DFT results

According to r2SCAN, a neutral indium vacancy in YZnIn2 intermetallic (P4/mmm) (32-atom cell) has an average outward displacement of the defect's nearest neighbors of -0.056 Å and a largest displacement of a host atom of 0.204 Å. According to r2SCAN, a neutral Ge-on-Mn antisite in MnGeO3 (Cmcm) (30-atom cell) (remark: not the ground state) has an average outward displacement of the defect's nearest neighbors of 0.042 Å and a largest displacement of a host atom of 0.082 Å. At the r2SCAN level, a neutral palladium vacancy (site 2 of 5) in WPd12In3 intermetallic (P4/mmm) (32-atom cell) shows an average outward displacement of the defect's nearest neighbors of -0.026 Å and a largest displacement of a host atom of 0.044 Å. According to r2SCAN+D3(BJ), a neutral molybdenum vacancy (site 1 of 3) in molybdenum rhenium sulfide (Mo3Re2S10) (Cm) (30-atom cell) has an average outward displacement of the defect's nearest neighbors of 0.018 Å and a largest displacement of a host atom of 0.296 Å. According to r2SCAN, a neutral selenium-on-carbon antisite in La4CSe3 (P2/c) (32-atom cell) has an average outward displacement of the defect's nearest neighbors of 0.245 Å and a largest displacement of a host atom of 0.313 Å. At the r2SCAN level, a neutral selenium vacancy in lithium manganese tin selenide (Li2MnSnSe4) (I-4) (32-atom cell) shows an average outward displacement of the defect's nearest neighbors of 0.071 Å and a largest displacement of a host atom of 0.673 Å. At the r2SCAN level, a neutral sulfur vacancy in Cd2Zn3STe4 (Cm) (40-atom cell) shows an average outward displacement of the defect's nearest neighbors of 0.066 Å and a largest displacement of a host atom of 0.918 Å. At the r2SCAN level, a neutral germanium-on-tin antisite in niobium molybdenum tin germanide (Nb3Mo3SnGe) (R3) (32-atom cell) shows an average outward displacement of the defect's nearest neighbors of -0.046 Å and a largest displacement of a host atom of 0.050 Å.